First-principles data

crystal	symmetry	case	theory	remark	electron effective mass m* [m0]	lab value
Y2SnTe4	Cm	at 1.5 GPa	DFT-PBEsol	-	0.28	-
niobium pentoxide	No. 2	P = 12 GPa	DFT (LDA)	-	1.36	Nb2O5 (phase not stated) at ambient pressure: electron mass 3 m_e (density-of-states)
K2TaNbO6	Cm	-	r2SCAN+D3(BJ)-ATM	-	0.62	-
hexagonal boron nitride	-	-3.6% uniaxial deformation along [1-100], cell otherwise fixed	r2SCAN+rVV10	-	0.55	-
Be2S5Zn3	No. 160	-	DFT-r2SCAN	-	0.42	-
aluminum arsenate	No. 5	-	DFT-PBEsol	-	0.69	-
rhombohedral potassium niobate	-	(11-20)-plane biaxial strain: -4.5%	SCAN+rVV10	-	0.46	-
C16H4Cl4N4	No. 2	+1% (010) biaxial strain, out-of-plane dimension fixed	rVV10	doubtful	4.73	-
In4Ga2Se5S	P3m1	-	DFT (LDA)	-	0.09	-
BGaN2	No. 115	-	DFT-HSE06	-	0.44	-
thiourea (CH4N2S)	No. 62	ε_[001] = -1.2%, uniaxial	r2SCAN+D3(BJ)	-	1.48	-
tellurium dioxide	No. 15	strained +1.5% in shear between [100] and [010]	HSE06+D3	-	0.49	-
CuO8S2Sc	No. 12	-	DFT-PBEsol	doubtful: two programs disagree under PBEsol	2.03	-
AsGaIn5P5	No. 25	-	DFT-PBEsol	-	0.04	-
Ag2LaSSbTe3	No. 6	lattice fixed to that of Na2LaSbTe3S	r2SCAN+D3(BJ)+SOC	-	0.30	-
Cd2Cs2Cu2SSe3	No. 8	-	LMBJ	-	0.40	-
CuScBrI3	P1	-	r2SCAN+rVV10	doubtful	3.07	-
BrFNa	No. 139	-	WC	-	0.68	-
C3H5N9	P-1	at 1.5 GPa	r2SCAN+D3(BJ)	-	1.96	-
alpha-tin monosulfide	No. 62	+1.6% (001) biaxial strain, out-of-plane dimension fixed	LAK	-	0.31	unstrained SnS (orthorhombic, Pnma): electron mass 0.45 m_e (density-of-states)
NaFeO3	R-3	-	SOGGA	-	4.04	-
potassium tetrachloroaurate	No. 15	lattice fixed to that of RbAuCl4	DFT (LDA)	doubtful	4.84	-
PtS4Zr	No. 2	-	r2SCAN+D3(BJ)	-	1.02	-
Ga2Te5	I4/m	+3% uniaxial strain along [100], other dimensions held	mBJ	-	0.25	-